Calculations on the gas-phase ion-pair formation e⁻ + Ru(acac)(CO) → Ru(acac)⁻ + CO⁺ + e⁻ (acac: acetylacetonato) with r2SCAN-D4//ωB97X-D3(BJ) (remark: not checked against measurements) yield an E_th (thermochemical, 0 K) of 15.93 eV.